Formula, Symmetry, System, Functional, Remark, Result
BP, "F-43m, cubic", "Mn_B at the P core of the 30° Shockley partial dislocation, Burgers vector 1/6⟨112⟩, line along ⟨110⟩, glide plane (111), core structure: glide set, with its core atoms paired along the line, one defect per 12.8 Å of line", HSE06 on r2SCAN geometries, the same calculation in r2SCAN missed its lab check in Si, "binding energy to the dislocation (positive = attractive) for a mid-gap Fermi level, charge state 0 at the core and -1 in the bulk 1.80 eV; segregation energy to the dislocation for charge state 0, sign chosen so that positive means attraction 1.86 eV"
(111)-oriented bixbyite Y2O3 with a clean surface, -, "reaction YCl3* + CO(g) → YCl3(CO)* at a top Y atom (originally bonded to 5 O), 1.94 nm² cell", rev-vdW-DF2//r2SCAN+rVV10, not checked against measurements; a state may be metastable, reaction energy of ligand uptake 0.20 eV
amorphous Ga-Zn oxide (Ga:Zn = 1:1), -, "O atom (bonded to 3 Ga and 1 Zn; 3.47 Å from the defect) at an O vacancy (charge +2; the missing O was bonded to 2 Ga and 1 Zn; nearest metals Zn at 1.6 Å, Ga at 2.2 Å, Ga at 2.6 Å, Zn at 3.2 Å and Ga at 3.3 Å)", LAK on r2SCAN geometries, such values missed their lab check; a learned potential made the glass; includes a lasting rearrangement of the glass, ¹⁷O C_Q 2.37 MHz
isolated hafnium adatom at an A step on Hf(0001), -, -, transition-state theory on PBEsol, the same calculation in r2SCAN+rVV10 missed its lab check on barriers; the search for paths was incomplete, hop frequency per pathway along the bottom of the step at 25 °C 5.5 s⁻¹; hop frequency per pathway along the bottom of the step at 100 °C 1200 s⁻¹; hop frequency per pathway along the bottom of the step at 250 °C 560000 s⁻¹; hop frequency per pathway along the bottom of the step at 400 °C 1.7e+07 s⁻¹
bare InAs(110) surface, -, "reaction GeH4(g) → GeH3* + H* (dissociative adsorption; GeH3 goes to the In atom and H to the As atom) at two bonded surface atoms (bare In and bare As), 1.57 nm² cell", transition-state theory on ωB97M-V//r2SCAN+rVV10, r2SCAN+rVV10 missed its lab check on barriers, "log10 of the reaction rate per free site in s⁻¹ from the gas at 1 Torr and 400 °C -5.4; log10 of the reaction rate per free site in s⁻¹ from the gas at 1 Torr and 550 °C -3.7; log10 of the reaction rate per free site in s⁻¹ from the gas at 1 Torr and 700 °C -2.5; log10 k (s⁻¹) for barrier crossing from the adsorbed state, 400 °C 1.2; log10 k (s⁻¹) for barrier crossing from the adsorbed state, 550 °C 3.3; log10 k (s⁻¹) for barrier crossing from the adsorbed state, 700 °C 4.7"
monoclinic ZrO2, -, "Nb_Zr-Sc_Zr pair, charge -1, spin 1/2, about C1 symmetry, nucleus: O with 3 Zr at 2.16 to 2.27 Å and 1 Nb at 2.17 Å, 2.17 Å from the atom with the most spin", PBEsol on HSE06 geometries, -, a_iso(¹⁷O) 2.33 MHz; anisotropic part b of the ¹⁷O hyperfine interaction (A∥ = a_iso + 2b) -3.62 MHz; ¹⁷O NQCC -1.09 MHz; integrated spin magnetization in the atom's Voronoi volume 0.036 electrons
the reaction Ru(cymene)(chd)* → Ru(chd)* + cymene* on Ru(10-15) precovered with 11.8 H per nm², -, "1.69 nm² cell, chd: 1,3-cyclohexadiene, cymene: p-cymene", harmonic transition-state theory on r2SCAN+rVV10//rev-vdW-DF2, "the same calculation in rev-vdW-DF2 missed its lab check on clean surfaces' barriers; an adsorbate's ring lies on the surface, and has nearly left its metal; an adsorbed state may be short-lived; it may split as it lands; the barrier may be far too high, as the path may not begin at the reactant's lowest pose; the barrier may be far too high, as the top wasn't joined to the reactant; no saddle, as the path falls straight to the products; may be too fast, as any rise to the separated fragments isn't counted", lg(k_fwd/s⁻¹) at 200 °C 6.3; lg(k_fwd/s⁻¹) at 300 °C 7.5; lg(k_fwd/s⁻¹) at 400 °C 8.3
a-InGaZnO4 (6.9 OH/nm²), -, "band of the Al-O stretch of OH bonded to Al and In (mixed with the Al-O stretch of OH bonded to Al and Zn; one mode per cell) at the reacting site after the step O-AlCl2* + H2O → O-AlCl(OH)* + HCl (earlier: AlCl3 monomer binds at O-H and loses Cl as HCl), 1.2 nm² cell", DFT (PBEsol), "such values missed their lab check in r2SCAN+rVV10; one small patch, and a learned potential made the glass; the product may have lower forms", harmonic vibrational frequency 651 1/cm
"thermal ALD of Ni on Ni(111) from Ni(iPr-dad)2, then H2O2", -, "doses: 10 Pa for 2 s then 100 Pa for 10 s, with 5 s purges, iPr-dad: 1,4-diisopropyl-1,4-diazabutadiene", a mean-field microkinetic model on optB88-vdW//rev-vdW-DF2 (worse than guessing on published processes), "this model missed its lab check; the model has no sink for the precursor's carbon, so any that stays limits growth", "minimum temperature of the ALD window, scanned from 50 to 400 °C 275 °C"
a Ga dangling bond (backed by three N) near the interface of Al2O3 on Al0.25Ga0.75N(0001), -, "0.9 Å into the Al0.25Ga0.75N from interface 1, the Ga face, (0001), of Al0.25Ga0.75N against Al2O3, total charge 0, reaction: Ga-H + NH3 → Ga-NH2 + H2", r2SCAN meta-GGA, one path at one site in one model; an end point may not be fully relaxed; not checked against measurements, Ea (forward) 0.75 eV; activation energy of the reverse reaction 0.74 eV; reaction energy 0.01 eV
α-quartz SiO2, "P3221, trigonal", "C_O-Na_i pair, charge 0, spin 1/2, about C1 symmetry, nucleus: Si with 3 O at 1.61 to 1.62 Å and 1 C at 1.82 Å, 1.82 Å from the atom with the most spin", HSE06 hybrid DFT, the isotropic part lacks core polarization, smallest-magnitude principal value of the ²⁹Si hyperfine tensor 42.6 MHz; middle principal silicon-29 HFC value by magnitude 45.7 MHz; largest-magnitude principal component of A(²⁹Si) 47.0 MHz
c-Si, -, "Zn_Si-Cr_i pair, charge 0, spin 2, about Cs symmetry, nucleus: Si with 4 Si at 2.33 to 2.36 Å, 4.86 Å from the atom with the most spin, mean of 2 alike", HSE06 hybrid DFT, the isotropic part lacks core polarization, isotropic hyperfine interaction with the ²⁹Si nucleus -5.91 MHz; A_dip(²⁹Si) (A∥ = A_iso + 2A_dip) -0.19 MHz